an AlLuMgO4(11-20) slab (space group R3m, #160) (6.7 Å thick layer) was studied in BEEF-vdW (remark: doubtful: it includes the strain energy of another functional's geometry), where its surface energy γ equals 1.1 J/m^2.
Within MACE-MPA-0 (machine-learned potential), Si substituting for Fe in Fe3Ge (space group Pm-3m, #221) (1 out of 24) is found to have a substitutional energy of 0.2 eV.
a body-centered tetragonal Ga(101) slab (9.5 Å thick layer) was studied in HSE06 hybrid DFT, where its computed electronic band gap equals 0.0 eV. Experimentally, bulk Ga (Cmce) has a band gap of 0 eV (a metal, no gap).
an In6Ni4La(001) slab (space group I-42m, #121) (9.5 Å thick layer) was studied in HSE06 hybrid DFT (remark: doubtful: it includes the strain energy of another functional's geometry), where its surface energy γ equals 1.3 J/m^2.
Ni2TiSi3 (space group I4/mmm, #139) was studied in r2SCAN meta-GGA, where its cell volume per atom equals 13 Å³/atom.
Within GGA-PBEsol, Ti4C2GeSn (space group P-6m2, #187) is found to have a cell volume per atom of 14 Å³/atom.
Rb substituting for Ba (site 2 of 2) in TiZr2Ba3O9 (space group P-3m1, #164) (1 out of 9) was studied in GGA-PBEsol, where its lattice parameter a equals 5.811 angstrom, its cell parameter along the c axis equals 7.115 angstrom, its average distance from the dopant site to its 12 nearest neighbors equals 2.965 angstrom and its per-atom volume change ΔV/V0 equals 0.098 %.
Within HISS+SOC, an InPd2Ti(110) slab (space group Fm-3m, #225) (11.2 Å thick layer) (remark: doubtful: it includes the strain energy of another functional's geometry) is found to have a surface energy γ of 1.5 J/m^2.
Within GGA-PBEsol, a neutral vacancy on the N sublattice in Ti3SiCN (space group P-3m1, #164) (relative to the pure elements, supercell of 48 atoms) is found to have an E_f of 3.6 eV.
As substituting for Sb (site 1 of 2) in Y8Sb3Te4 (space group C2/m) (1 in 6) was studied in GGA-PBEsol, where its density of electronic states g(E) within roughly 0.4 eV on either side of the Fermi level equals 0.463 states/eV per atom.
Within HSE06 hybrid DFT, a Pd6La2P(0001) slab (space group R-3m, #166) (17.0 Å thick layer) is found to have a density of electronic states g(E) within roughly 0.2 eV on either side of the Fermi level of 0.272 states/eV per atom.
Within HSE06 hybrid DFT, a Cu2Y3(110) slab (space group Cmmm, #65) (4.2 Å thick layer) is found to have an electron work function of 3.0 eV.
Within vdW-DF-C09, a half-Heusler PbPtHf(110) slab (11.3 Å thick layer) (remark: doubtful: it includes the strain energy of another functional's geometry) is found to have a surface energy γ of 1.8 J/m^2.
Within MS1, a GaPt2Si(001) slab (space group P2_1/m, #11) (12.5 Å thick layer) is found to have an electron work function of 4.0 eV.
a BiIn(101) slab (space group P4/nmm, #129) (10.4 Å thick layer) was studied in HSE12+SOC (remark: doubtful: it includes the strain energy of another functional's geometry), where its surface energy γ equals 0.3 J/m^2.
Bi substituting for Ca in CaBaGe (space group Pnma, #62) (1 out of 8) was studied in r2SCAN meta-GGA, where its lattice parameter a equals 8.468 angstrom, its lattice parameter b equals 5.000 angstrom, its cell parameter along the c axis equals 9.497 angstrom, its average distance from the dopant site to its 4 nearest neighbors equals 3.148 angstrom and its per-atom volume change ΔV/V0 equals 0.472 %.